1. an O vacancy near the interface of amorphous Al2O3 on bixbyite In2O3(001), 3.1 Å into the amorphous Al2O3 from interface 2, at a site bonded to 3 Al: HISS (remark: one site in one model; shallow levels aren't counted; a lower structure may be missing) charge state q of lowest formation energy for EF from VBM to CBM of bixbyite In₂O₃ 2 e